ZrHfH₄ in Imma, substitutional Ti on the Zr site (TiZr) (site 2 of 2), site fraction 1/4 / r2SCAN+rVV10 / DOS within ~0.4 eV of EF: 0.227 states/eV per atom
(010)-oriented VHf₂CN₂ surface in Imm2, 4.4 Å slab / PBEsol (remark: not the ground state; doubtful) / surface energy: 1.68 J/m^2
silver sesquioxide (Ag₂O₃) in Fdd2, (010) facet, 12.9 Å slab / PBE / calculated direct gap Eg,dir: 0.335 eV
Ga₅As₄Sb in R3m / MACE-MPA-0 (machine-learned potential) / G_VRH: 28.36 GPa / VRH Young's modulus: 72.80 GPa / elastic modulus C11: 100.2 GPa / elastic modulus C12: 35.76 GPa / elastic modulus C13: 29.61 GPa / elastic modulus C33: 114.1 GPa